First-principles data

BaLa2FeO6 (barium lanthanum iron oxide) [#148]
functional: rSCAN
remark: doubtful: it includes the strain energy of another functional's geometry
formation energy from the elements: -2.79 eV per atom

Sn3SeTe5 [P3m1]
functional: MACE-MPA-0 (machine-learned potential)
remark: doubtful: it includes the strain energy of another functional's geometry
formation energy from the elements: -0.16 eV per atom

Ti-V-In compound Ti4VIn3 [#139]
functional: DFT (PBEsol)
formation energy from the elements: -0.15 eV per atom

HfGeO4 [#119]
functional: DFT (PBEsol)
formation energy from the elements: -2.58 eV per atom

Ta-Co compound TaCo4 [#87]
functional: MACE-MPA-0 (machine-learned potential)
remark: doubtful: it relaxed to a cell whose proportions differ from the given one's by over 8%
formation energy from the elements: -0.07 eV per atom

KSbN2 [#227]
functional: DFT-LDA
formation energy from the elements: 0.35 eV per atom

V-Mo-Co compound VMoCo8 [#83]
functional: r2SCAN+rVV10
remark: doubtful
formation energy from the elements: 0.04 eV per atom

SbSeO [#139]
functional: optB86b-vdW
remark: doubtful: it includes the strain energy of another functional's geometry
formation energy from the elements: -0.79 eV per atom

Mg4Ta2O9 (magnesium tantalum oxide) [#143]
functional: SevenNet-l3i5 (machine-learned potential)
formation energy from the elements: -2.57 eV per atom

TaNiGe (tantalum nickel germanide) [#62]
functional: OFR2
formation energy from the elements: -0.44 eV per atom

SrCuTe2 (strontium copper telluride) [#63]
functional: DFT (PBEsol)
formation energy from the elements: -0.74 eV per atom

Mo-Ir-Rh compound Mo6IrRh [#200]
functional: DFT (PBEsol)
formation energy from the elements: -0.06 eV per atom